{"compound": "ScIrAl2", "space_group": "Cmcm", "method": "r2SCAN meta-GGA", "crystallographic density Dx [g/cm3]": 7.03, "signed distance to the hull of all other phases (positive above) [meV per atom]": 75, "cohesive energy per atom [eV/atom]": 5.49, "density of states at the Fermi level [per eV per atom]": 0.56}
{"compound": "Th3Ta2N7", "space_group": "I4/mmm", "method": "r2SCAN meta-GGA", "magnetic moment per atom [μB per atom]": 0.00}
{"compound": "Cu3O2", "space_group": "R-3m", "method": "r2SCAN meta-GGA", "crystallographic density Dx [g/cm3]": 5.89, "signed distance to the hull of all other phases (positive above) [meV per atom]": 129, "cohesive energy per atom [eV/atom]": 3.96, "density of states at the Fermi level [per eV per atom]": 0.19}
{"compound": "Ta6Ir5Pt2Sn4Sb3", "space_group": "C2", "system": "point defect He_i", "method": "r2SCAN meta-GGA", "difference in total cell magnetic moment (with minus without one interstitial He atom) [Bohr magnetons]": 0.00}